crystal & space group & case & method & remark & formation energy [eV] \\
\hline
PtSn4 & C2/c & neutral O interstitial, 30-atom cell, Sn-rich & DFT-PBEsol & - & -1.63 \\
Sc3InAl2N6 & P4mm & neutral N interstitial, 48-atom cell, from the pure elements & PET-OMat-S (machine-learned potential) & - & 5.72 \\
BeZnS2 & P3m1 & neutral S antisite on the Be site (S_{Be}), -3% biaxial (0001) strain, 36-atom supercell, elemental reference states & DFT-PBE & - & 4.72 \\
Ta2PdS6 & C2/m & neutral vacancy on the Ta sublattice (V_{Ta}), 27-atom cell, chemical potentials of the pure elements & PBE+D3(BJ) & - & 6.57 \\
Cd4HgSe2Te3 & Imm2 & neutral Hg antisite on the Cd site (Hg_{Cd}) (site 2 of 4), 30-atom cell, chemical potentials of the pure elements & PBE+D3 & doubtful: it includes the strain energy of another functional's geometry & 0.79 \\
Ru3RhAl4 & Im-3m & neutral Al-on-Rh antisite, 32-atom cell, from the pure elements & DFT (r2SCAN) & doubtful & 1.08 \\
hexagonal GeO2 & - & neutral Ge interstitial (Ge_{i}), 27-atom cell, Ge-rich growth conditions & PBE+D3 & doubtful: it includes the strain energy of another functional's geometry & 2.64 \\
kesterite Cu2ZnSnSe4 & I-4 & neutral Cu antisite on the Sn site (Cu_{Sn}), 32-atom cell, chemical potentials of the pure elements & PET-MAD-S 1.6 (machine-learned potential) & - & 1.22 \\
hcp Cu & P63/mmc & neutral H at an interstitial site (H_{i}), 36-atom cell, chemical potentials of the pure elements & LAK & doubtful: it includes the strain energy of another functional's geometry & 0.62 \\
Al2SeS & P-6m2 & neutral vacancy on the Al sublattice (V_{Al}) (next to 1 Al and 3 S), (0001) biaxial strain ε = +1.5% (indexed on the ordered crystal's axes), 32 atoms per cell, elemental reference states & PBE+D3(BJ) & - & 2.75 \\
SnGeSi4N8 & R3m & neutral vacancy on the N sublattice (V_{N}) (next to 1 Ge and 3 Si), 28-atom cell, chemical potentials of the pure elements & WC & doubtful: it includes the strain energy of another functional's geometry & 3.70 \\
CrSe2 & P63/mmc & neutral B interstitial, under +1% of biaxial strain in the (0001) plane, 24-atom cell, Se-rich & DFT (r2SCAN) & doubtful: it includes the strain energy of another functional's geometry & 1.45 \\
rhombohedral LiNbO3 & R3c & neutral Li antisite on the Nb site (Li_{Nb}), 40-atom cell, chemical potentials of the pure elements & PET-OMat-S (machine-learned potential) & - & 11.11 \\
MoWSe4 & P-3m1 & neutral Se antisite on the W site (Se_{W}), 36-atom cell, chemical potentials of the pure elements & MACE-MPA-0+D3(BJ) (machine-learned potential) & - & 3.93 \\
WMoS4 & P-6m2 & neutral W antisite on the Mo site (W_{Mo}), 24-atom cell, chemical potentials of the pure elements & PBE+D3(BJ) & - & 0.15 \\
Ni2Si & Pnma & neutral Si-on-Ni antisite (site 1 of 2), 24-atom cell, Ni-rich & PET-OMat-S (machine-learned potential) & - & 3.16 \\
NbW2MoS8 & P-6m2 & neutral Nb interstitial (Nb_{i}), 36-atom cell, chemical potentials of the pure elements & r²SCAN+D3(BJ) & - & 1.48 \\
Y2ScAlN4 & R3m & neutral vacancy on the Al sublattice (V_{Al}), 32-atom cell, chemical potentials of the pure elements & DFT (r2SCAN) & - & 7.70 \\
InSi2TaO8 & I-4m2 & neutral vacancy on the O sublattice (V_{O}) (2-fold site), 36-atom cell, chemical potentials of the pure elements & MACE-MPA-0 (machine-learned potential) & - & 5.70 \\
Zr5Al2C3 & R-3m & neutral vacancy on the Zr sublattice (V_{Zr}) (site 1 of 3), 30-atom cell, chemical potentials of the pure elements & DFT-PBEsol & - & 8.10 \\
HgZn4Te5 & Cm & neutral vacancy on the Zn sublattice (V_{Zn}) (site 4 of 4), 30-atom cell, chemical potentials of the pure elements & vdW-DF & doubtful: it includes the strain energy of another functional's geometry & 1.63 \\
PtS2 & - & neutral Pt vacancy in a sheet, 36-atom cell, Pt-rich & DFT-PBE & - & 5.02 \\
Ga8P3As3Sb2 & Pm & neutral vacancy on the P sublattice (V_{P}) (site 3 of 3), 32-atom cell, chemical potentials of the pure elements & DFT (r2SCAN) & - & 3.31 \\
GeSi2 & Cm & neutral vacancy on the Si sublattice (V_{Si}) (site 2 of 8), 36-atom cell, Ge-rich growth conditions & DFT-PBEsol & doubtful & 2.92 \\